crystal  space group  system  method  result
Cs4La4SeS3Te4  R3m, No. 160  -  SG4  volume 37 Å³/atom
lutetium pyrosilicate  P43212, No. 96  -  PBEsol  static dielectric constant 10
ZnAuZr2  P4/mmm, No. 123  neutral Zn_Au, 32-atom cell  SOGGA  density of states within about 0.4 eV of the Fermi level 0.964 states/eV per atom
Pd4CaGe2  P42/mnm, No. 136  Au_Pd, 1 in 16  PET-OMat-S (machine-learned potential)  substitution energy 0.5 eV